With r2SCANh, we obtain for In15Ga16Sn2P31 [R3m] (without spin polarization) a formation energy per atom of -0.38 eV per atom.